Simulation summary

compound, space group, case, method, result
(110)-oriented Cr2Mn3Ga surface, No. 123, -, r2SCAN meta-GGA, workfunction 4.54 eV
pyrochlore Sc2Si2O7, Fd-3m, interstitial As, "the study of a defect (r²SCAN, against HSE06's band edges)", "E_f(defect) at EF = (EV + EC)/2 for the most favorable chemical potentials 8.68 eV; ΔEf of the interstitial (EF at mid-gap, μ of the pure element) 8.68 eV"
hexagonal MnSb, -, -, r²SCAN with the RPA's correction, average E_f of a set of vacancies after RPA correction 1.42 eV
YZrRu2, No. 123, dilute limit of Cr doping, r2SCAN meta-GGA, ΔH_sol(Cr) 0.75 eV; solution energy of Cr at the solubility limit 0.75 eV; V(cell with one Cr solute) − V(pristine cell) 4.8 Å3